First-principles data

1. LiNbO2S (Cc), (001)-plane biaxial strain: +1.5%: PBEsol unit-cell parameter a 9.667 angstrom, unit cell dimension b 5.734 angstrom, cell length c 6.096 angstrom, ρ_calc 4.059 g/cm^3, avg. NN distance rNN 2.013 angstrom, minimum distance from Nb to its nearest neighbors 1.845 angstrom
2. Pb2FeNbO6 (P4/mmm), +1.6% biaxial strain in the (001) plane: r2SCAN unit-cell parameter a 4.050 angstrom, cell length c 7.973 angstrom, ρ_calc 8.369 g/cm^3, avg. NN distance rNN 2.133 angstrom, minimum distance from Fe to its nearest neighbors 2.025 angstrom, largest Fe–ligand distance in the first coordination shell 2.031 angstrom [experimental value: unstrained PbNb0.5Fe0.5O3 (alloy, rhombohedral perovskite, R3m): density = 8.47 g/cm³ (ceramic, 298 K, X-ray density, X-ray diffraction)]